DFT results

Formula & Case & Functional & Remark & E$_B$(Hf 4f7/2) − E$_B$(substrate Hf 4f7/2) [eV] \\
\hline
bare m-HfO$_2$(-111) surface & surface Hf atom (bonded to 6 O, and to O of the adsorbate; 1.3 Å below the adsorbate-free surface's top heavy atom; one of 2 alike) beside intact adsorbed HCOOH, coverage 0.76 per nm² & PBEsol ΔSCF on r²SCAN+rVV10 geometries & its lab check passed, but had no case like this; at best metastable, as a reacted form is lower; less sure for a transition metal in a compound & 0.05 \\